{"compound": "gaseous GaH3(OMe2)⁺", "system": "doublet, cation of: (dimethyl ether)trihydridogallium", "method": "ωB97X-D3(BJ)", "maximum H–Ga–O valence angle [deg]": 109}